cubic Cu [Fm-3m, no. 225], adsorbed H* on the (111) facet, H in an hcp site at the close-packed B-type step (triangular microfacet) of unreconstructed vicinal (332), coordinated to 1 step-edge Cu and 2 terrace Cu, terrace width 11.7 Å, one H per 7.6 Å of step; r2SCAN+rVV10 on rescaled PBEsol geometries (remark: not checked against measurements; sensitive to the k-mesh); relative energy ΔE with respect to the most favorable terrace site: -0.03 eV
hexagonal Ru [P6_3/mmc, no. 194], adsorbed C* on the (0001) facet, (01-19) vicinal slab, no reconstruction, alternating A/B steps, avg. terrace width 10.5 Å, coverage: 1 C per 8.1 Å of step, site: hcp at B step (close-packed, triangular microfacet), C-Ru bonds: 2 terrace + 1 step foot; DFT (PBEsol) (remark: not checked against measurements); relative energy ΔE with respect to the most favorable terrace site: 0.29 eV